Crystal & Functional & Remark & log10(k∞,max/s⁻¹) at 200 °C & log10(k∞,max/s⁻¹) at 300 °C & log10(k∞,max/s⁻¹) at 400 °C \\
\hline
the gas-phase reaction AuI → Au + I & a collision-limit estimate on CCSD(T)//PBE0-D3(BJ) & not checked against measurements & -10.5 & -6.1 & -3.1 \\